DFT results

Formula & Symmetry & System & Method & Density of states within about 0.2 eV of the Fermi level [states/eV per atom] \\
\hline
SrPdCuGe2 & I-4m2 & (100) surface, 4.3 Å film & r2SCAN+SOC & 0.446 \\